Calculated properties

r²SCAN+rVV10 gives melt-quenched amorphous lanthanum aluminum oxynitride (Al/(La+Al) = 0.39, N/(N+O) = 0.49) (remark: a learned potential made the glass) a harmonic specific heat at 100 K of 0.172 kJ/(kg K), a harmonic specific heat at 150 K of 0.247 kJ/(kg K), a harmonic specific heat at 200 K of 0.303 kJ/(kg K), a harmonic specific heat at 250 K of 0.345 kJ/(kg K), a harmonic specific heat at 300 K of 0.375 kJ/(kg K) and a harmonic specific heat at 400 K of 0.414 kJ/(kg K).
r²SCAN+rVV10 predicts that amorphous As30Se39Te31 (remark: a learned potential made the glass) has a dens. of 4.933 g cm⁻³, a Young modulus of 17.534 GPa, an average atomic coordination of 2.340, a bond length (mean) of 2.543 Å and a formation energy E_f of 0.031 eV per atom.
r²SCAN+rVV10 predicts that melt-quenched amorphous Ge₀.₄₁Te₀.₃₁As₀.₂Sb₀.₀₈ (remark: a learned potential made the glass; this method failed its lab check; its conductivities tend to be low) has an Allen–Feldman (AF) thermal conductivity at T = 300 K of 0.172 W/mK and a heat diffusivity at 300 K of 0.125 mm²/s.
r²SCAN+rVV10 predicts that amorphous In17Se83 (remark: a learned potential made the glass; this method failed its lab check; its conductivities tend to be low) has an Allen-Feldman thermal conductivity at 600 K of 0.148 W/mK.